Formula & Symmetry & System & Method & Remark & Transition level (2+/0) above E$_{v}$ [eV] & Transition level (2+/0) below E$_{c}$ [eV] & Acceptor level (0/1-) above E$_{v}$ [eV] & Acceptor level (0/1-) below E$_{c}$ [eV] & Double acceptor level (1-/2-) above E$_{v}$ [eV] & Double acceptor level (1-/2-) below E$_{c}$ [eV] \\
\hline
Mg$_{2}$Zn$_{3}$SeS$_{4}$ & I-4m2 & Mg-site vacancy & HSE06 hybrid DFT & further charges may be stable & 0.64 & 2.89 & 1.26 & 2.26 & 1.66 & 1.86 \\